Calculated properties

With DFT (r2SCAN), we obtain for hexagonal calcium monosulfide (P6_3/mmc) (+1% axial strain in the [11-20] direction) an energy difference ΔE with respect to the unstrained lattice of 0.619 meV per atom and a uniaxial stress (+ tensile, − compressive) of 0.918 GPa.
Calculations on chalcopyrite AGS (I-42d) (uniaxial ε_[001] = +1.5%, ε⊥ = 0) with WC yield an energy difference ΔE with respect to the unstrained lattice of 1.248 meV per atom and a uniaxial stress (+ tensile, − compressive) of 1.223 GPa.
Calculations on rhombohedral ScZnAlO4 (R3m) (-2.4% axial strain in the [0001] direction) with rigid-ion Morse (force field) yield an energy difference ΔE with respect to the unstrained lattice of 3.771 meV per atom and a uniaxial stress (+ tensile, − compressive) of -4.641 GPa.
With PET-OMat-S (machine-learned potential), we obtain for tetragonal In2SnS (I-42d) ((001) plane strained biaxially by -0.75%) an energy difference ΔE with respect to the unstrained lattice of 0.503 meV per atom and an average in-plane stress (tensile positive) of -0.338 GPa.
Calculations on face-centered cubic aluminium (sheared by +1.12% between the [001] and [110] axes) with SevenNet-0 (machine-learned potential) yield an energy difference ΔE with respect to the unstrained lattice of 0.155 meV per atom and a shear stress τ of 0.269 GPa.
With DFT (r2SCAN), we obtain for rhombohedral MgLa2SnO6 (R-3) (+1.6% axial strain in the [0001] direction) an energy difference ΔE with respect to the unstrained lattice of 2.163 meV per atom and a uniaxial stress (+ tensile, − compressive) of 3.332 GPa.
Calculations on half-Heusler YPdSb ((001) in-plane biaxial strain of -3.6%, no out-of-plane cell relaxation) with optB86b-vdW yield an energy difference ΔE with respect to the unstrained lattice of 46.24 meV per atom and an average in-plane stress (tensile positive) of -9.556 GPa.
With GFN1-xTB (tight binding), we obtain for rhombohedral Ge3Si (R3m) ((0001) in-plane biaxial strain of +2%, no out-of-plane cell relaxation) an energy difference ΔE with respect to the unstrained lattice of 9.546 meV per atom and an average in-plane stress (tensile positive) of 3.030 GPa.